Calculated properties

unimolecular rate theory on CCSD(T)//PBE0-D3(BJ) gives gaseous CH2CHNCCH2 (10 Pa in 100 Pa of N2) (remark: the same calculation in ωB97M-V missed its lab check on main-group rates; faster routes may be missing) a log10 of an upper bound on the total one-step unimolecular decomposition rate in s⁻¹ (100 °C) of -19.2, a log10 of an upper bound on the total one-step unimolecular decomposition rate in s⁻¹ (200 °C) of -11.4, a log10 of an upper bound on the total one-step unimolecular decomposition rate in s⁻¹ (300 °C) of -6.5, a log10 of an upper bound on the total one-step unimolecular decomposition rate in s⁻¹ (400 °C) of -3.2 and a temperature at which an upper bound on the total one-step unimolecular decomposition rate reaches 0.01 s⁻¹ of 450 °C.
unimolecular rate theory on ωB97M(2)//PBE0-D3(BJ) predicts that gaseous Ni(PF3)4 (10 Pa in 100 Pa of N2) (remark: the same calculation in ωB97M-V missed its lab check on main-group rates) has a log10 of an upper bound on the total one-step unimolecular decomposition rate in s⁻¹ (100 °C) of -6.4, a log10 of an upper bound on the total one-step unimolecular decomposition rate in s⁻¹ (200 °C) of -0.8, a log10 of an upper bound on the total one-step unimolecular decomposition rate in s⁻¹ (300 °C) of 2.8 and a log10 of an upper bound on the total one-step unimolecular decomposition rate in s⁻¹ (400 °C) of 5.3.
unimolecular rate theory on PBE0-D3(BJ) gives gaseous CH3C(CH3)NCHCH2 (10 Pa in 100 Pa of N2) (remark: the same calculation in ωB97M-V missed its lab check on main-group rates; faster routes may be missing) a log10 of an upper bound on the total one-step unimolecular decomposition rate in s⁻¹ (100 °C) of -31.1, a log10 of an upper bound on the total one-step unimolecular decomposition rate in s⁻¹ (200 °C) of -20.5, a log10 of an upper bound on the total one-step unimolecular decomposition rate in s⁻¹ (300 °C) of -13.6, a log10 of an upper bound on the total one-step unimolecular decomposition rate in s⁻¹ (400 °C) of -8.6 and a temperature at which an upper bound on the total one-step unimolecular decomposition rate reaches 0.01 s⁻¹ of 605 °C.
unimolecular rate theory on CCSD(T)//PBE0-D3(BJ) gives gaseous Al(acac)Cl2 (10 Pa in 100 Pa of N2, acac: acetylacetonate) (remark: the same calculation in ωB97M-V missed its lab check on main-group rates; faster routes may be missing) a log10 of an upper bound on the total one-step unimolecular decomposition rate in s⁻¹ (100 °C) of -29.0 and a log10 of an upper bound on the total one-step unimolecular decomposition rate in s⁻¹ (200 °C) of -18.4.